First-principles data

| Formula | Space group | Case | Functional | Remark | Result |
|---|---|---|---|---|---|
| Nb3W2Mo2 | R-3m | (10-11) surface, 11.5 Å film | optPBE-vdW | doubtful: it includes the strain energy of another functional's geometry | surface energy 3.26 J/m² |
| Cu2Hg4Al2Te3Se5 | Pm | - | HSE | - | theoretical energy gap 0.74 eV |
| Ti-Ir-Co compound Ti3IrCo2 | P-3m1 | (10-10) surface, 3.7 Å slab | r²SCAN | doubtful | surface energy 2.59 J/m² |
| aluminum boride AlB2 | P6/mmm | Si-on-Al substitution, 1 out of 8 | OFR2 | - | density of electronic states g(E) within roughly 0.4 eV on either side of the Fermi level 0.129 states/eV per atom |
| Ta-Nb-In compound TaNbIn | I4mm | (100) surface, 5.2 Å slab | r²SCAN+rVV10+SOC | - | work function Φ 3.55 eV |
| Zn3Se2Te | P63mc | - | LDA | - | theoretical energy gap 0.51 eV |
| Ga5NAs4 (100) surface | Imm2 | 5.8 Å slab | r²SCAN | - | E_vac − E_VBM 5.30 eV |
| rubidium nickel oxide Rb4NiO4 | C2/m | (010) surface, 12.7 Å slab | HSE | - | highest spin magnetic moment among all atomic sites 1.096 μ_B |
| MgHgSeTe | Pmm2 | neutral Hg-site vacancy, 32-atom cell, chemical potentials of the pure elements | LDA | doubtful: it includes the strain energy of another functional's geometry | E_form 2.42 eV |
| periclase (MgO) | - | vanadium-on-Mg substitution, 1 out of 27 | r²SCAN+D3(BJ) | - | net spin magnetic moment per cell 3 μ_B; highest spin magnetic moment among all atomic sites 2.356 μ_B |
| Rh-Co compound RhCo | P-3m1 | - | GGA-PBEsol | - | C13 137.4 GPa; C33 479.6 GPa; C44 116.6 GPa; highest spin magnetic moment among all atomic sites 1.744 μ_B; VRH Poisson's ratio 0.272; longitudinal sound speed in the polycrystalline material 6.335 km/s |
| copper bismuth selenide Cu3BiSe4 | Pmn21 | (110) surface, 10.4 Å slab | GGA-PBEsol | - | surface energy 0.32 J/m² |
| cadmium telluride CdTe | P42/mnm | I-on-Te substitution, 1 out of 16 | r²SCAN | - | unit-cell parameter a 8.055 Å; c lattice constant 4.659 Å; average bond length at the dopant site (4 nearest neighbors) 3.106 Å; relative change in mean atomic volume 1.792 % |
| beryllium silver tin telluride BeAg2SnTe4 | I-42m | (100) surface, 9.1 Å slab | GGA-PBEsol | - | electron affinity 4.38 eV |
| vanadium aluminum carbide V5Al2C3 | R-3m | - | optPBE-vdW | - | density of electronic states g(E) within roughly 0.4 eV on either side of the Fermi level 0.527 states/eV per atom |
| PdNi4AlP | P4/mmm | Pt substituting for Pd, 1 in 4 | HSE | - | density of electronic states g(E) within roughly 0.4 eV on either side of the Fermi level 0.141 states/eV per atom |
| sodium lithium iridium oxide Na2Li2IrO4 | C2/m | (001) surface, 18.0 Å slab | r²SCAN+rVV10 | - | highest spin magnetic moment among all atomic sites 0.542 μ_B |
| Ti-Pd compound Ti5Pd | Cmmm | (100) surface, 8.7 Å slab | MEAM (force field) | - | surface energy 2.63 J/m² |
| neptunium hydride NpH3 | P-3m1 | - | r²SCAN | - | density of electronic states g(E) within roughly 0.4 eV on either side of the Fermi level 0.361 states/eV per atom; highest spin magnetic moment among all atomic sites 3.533 μ_B |
| HNiOCl | P63mc | (11-20) surface, 8.3 Å film | HSE | - | electron affinity 3.71 eV |
| Ca4MgTe4S | Immm | - | mBEEF | doubtful: the cell and its end members may not have kept one structure | formation energy referenced to the Immm phases of Ca4MgS5 and Ca4MgTe5 31.22 meV atom⁻¹ |
| hafnium zirconium phosphide HfZr3P4 | P3m1 | neutral interstitial P, 32-site supercell | r²SCAN-L | - | density of electronic states g(E) within roughly 0.4 eV on either side of the Fermi level 0.425 states/eV per atom |
| Lu3Pd4 | R-3 | Cu substituting for Pd (site 2 of 3), 1 in 16 | HSE | - | energy of substitution 1.58 eV |
| AgSO4 (100) surface | I-4 | 8.8 Å slab | GGA-PBEsol | - | work function Φ 7.15 eV |
| Ta-Nb compound Ta2Nb | P-3m1 | (10-10) surface, 16.1 Å slab | r²SCAN | - | surface energy 2.90 J/m² |
| Ca-La-Pt compound CaLa3Pt2 | Pmc21 | (110) surface, 13.0 Å slab | vdW-DF-cx | - | work function Φ 1.58 eV |
| Cu2ZnSnS3Se | P1 | - | HSE | - | theoretical largest gap near EF 1.285 eV; theoretical electronic gap between occupied and empty levels 1.285 eV |
| Ag-In compound Ag8In | I4/mmm | (100) surface, 8.7 Å slab | SevenNet-0 (machine-learned potential) | - | surface energy 0.86 J/m² |
| indium tin oxide In2SnO5 | Cmcm | Pb-on-In substitution, 1 out of 8 | HSE | - | energy of substitution 2.84 eV |
| Zr-Pd-Zn compound Zr2PdZn2 | P4/mbm | - | WC | - | density of electronic states g(E) within roughly 0.4 eV on either side of the Fermi level 0.803 states/eV per atom |
| CaOBr | C2/m | freestanding sheet, 3 layers thick | r²SCAN | - | theoretical energy gap 3.65 eV |
| Na2PtI6 | R-3 | sheet, 1 layer | optB86b-vdW | doubtful: it includes the strain energy of another functional's geometry | formation enthalpy -0.89 eV per atom |